DFT results

GeC7 (P-43m); HSE12+SOC (remark: doubtful: it includes the strain energy of another functional's geometry); energy of mixing from Ge and C in the Fd-3m structure: 744.6 meV/atom